Computed values

According to r2SCAN+rVV10, Zn₂CrS₄ (No. 1) (remark: not the ground state; doubtful: it includes the strain energy of another functional's geometry) has an E − E(I4̄2m ordering) of 115.0 meV atom⁻¹.
At the HSE06+D3(BJ) level, Zr3Se2Te4 (P-3m1) (-1.5% biaxial strain in the (0001) plane) shows an average DOS within approximately ±0.2 eV of the Fermi level of 0.223 states/eV per atom, a total energy per atom referenced to zero strain of 3.852 meV atom⁻¹ and a mean in-plane stress (negative in compression) of -1.554 GPa.